We ran hybrid DFT (HSE06) on an Al atom (bonded to 4 O at 1.71 to 1.80 Å; 1.5 Å into the amorphous Al2O3 from the interface) in a stack of Al2O3 on In-terminated InP(001) (remark: one small model of the interface) and found that its Al IAO charge (ground state) is 1.32 e.

When an Al atom (bonded to 4 O at 1.82 to 2.01 Å; 1.6 Å from the defect's centre; 1.9 Å into the amorphous Al2O3 from the interface) at an O vacancy (charge 0; 0.3 Å into the amorphous Al2O3 from the interface) in a stack of a-HfO2-coated a-Al2O3 is calculated with hybrid DFT (HSE06) (remark: one small model of the interface), the Al IAO charge (ground state) is 0.86 e.

We ran hybrid DFT (HSE06) on an Al atom (bonded to 5 O at 1.74 to 2.13 Å; 3.5 Å from the defect's centre; 5.2 Å into the amorphous Al2O3 from the interface) at an O vacancy (charge +2; 5.8 Å into the amorphous Al2O3 from the interface) in a stack of Al2O3/In0.5Ga0.5As(001) stack (cation-terminated substrate) (remark: one small model of the interface; the alloy is an ordered stand-in; atoms move off their sites) and found that its Al IAO charge (ground state) is 1.33 e.

When an Al atom (bonded to 4 O at 1.74 to 1.79 Å; 4.3 Å into the amorphous Al2O3 from the SiO2/Al2O3 interface nearest the channel's upper face) in a stack of Si(001)/SiO2/Al2O3 stack is calculated with hybrid DFT (HSE06) (remark: one small model of the interface), the Al IAO charge (ground state) is 1.37 e.

When an Al atom (bonded to 4 O at 1.75 to 1.84 Å; 2.3 Å from the defect's centre; 0.7 Å into the amorphous Al2O3 from the interface) at an O vacancy (charge 0; 0.4 Å into the amorphous Al2O3 from the interface) in a stack of a-Al2O3-coated a-InGaZnO4 is calculated with hybrid DFT (HSE06) (remark: one small model of the interface; includes a wider rearrangement of the stack), the Al IAO charge (ground state) is 1.28 e.

When an Al atom (bonded to 4 O at 1.76 to 1.85 Å; 4.8 Å into the amorphous Al2O3 from the interface at the Ga face (0001) of GaN) in a stack of (0001) GaN capped with Al2O3 is calculated with hybrid DFT (HSE06) (remark: one small model of the interface; the glass has partly ordered), the Al IAO charge (ground state) is 1.37 e.

When an Al atom (bonded to 4 O at 1.78 to 1.88 Å; 2.0 Å from the defect's centre; 4.9 Å into the amorphous Al2O3 from the interface at the Ga face (0001) of Al0.25Ga0.75N) at an O vacancy (charge 0; 3.9 Å into the amorphous Al2O3 from the interface at the N face (000-1) of Al0.25Ga0.75N) in a stack of (0001) Al0.25Ga0.75N capped with Al2O3 is calculated with hybrid DFT (HSE06) (remark: one small model of the interface; the glass has partly ordered), the Al IAO charge (ground state) is 1.18 e.

We ran hybrid DFT (HSE06) on an Al atom (bonded to 4 O at 1.81 to 1.97 Å; 1.6 Å from the defect's centre; 2.0 Å into the amorphous Al2O3 from the interface) at an O vacancy (charge 0; 0.3 Å into the amorphous Al2O3 from the interface) in a stack of a-ZrO2-coated a-Al2O3 (remark: one small model of the interface) and found that its Al IAO charge (ground state) is 0.90 e.

When an Al atom (bonded to 5 O at 1.80 to 1.91 Å; 3.9 Å into the amorphous Al2O3 from the interface) in a stack of o-phase Hf0.5Zr0.5O2(100) on an amorphous Al2O3 layer is calculated with hybrid DFT (HSE06) (remark: one small model of the interface; the alloy is an ordered stand-in), the Al IAO charge (ground state) is 1.33 e.

When an Al atom (bonded to 3 O at 1.74 to 1.80 Å and 1 N at 1.88 Å; 1.4 Å into the amorphous Al2O3 from the interface) in a stack of amorphous Al2O3 on amorphous Si3N4 is calculated with hybrid DFT (HSE06) (remark: one small model of the interface), the Al IAO charge (ground state) is 1.28 e.

We ran hybrid DFT (HSE06) on an Al atom (bonded to 4 O at 1.80 to 1.89 Å; 5.8 Å into the amorphous Al2O3 from the interface) in a stack of Al2O3/Si(001) interface (remark: one small model of the interface) and found that its Al IAO charge (ground state) is 1.38 e.

When an Al atom (bonded to 4 N at 1.86 to 1.91 Å; 3.8 Å from the defect's centre; 1.6 Å into the Al0.25Ga0.75N from the interface at the Ga face (0001) of GaN) at interstitial H (charge -1; 2.3 Å into the Al0.25Ga0.75N from the interface at the Ga face (0001) of GaN) in a stack of epitaxial Al0.25Ga0.75N constrained to the in-plane lattice of its GaN(0001) substrate is calculated with hybrid DFT (HSE06) (remark: one small model of the interface; the alloy is an ordered stand-in), the Al IAO charge (ground state) is 1.08 e.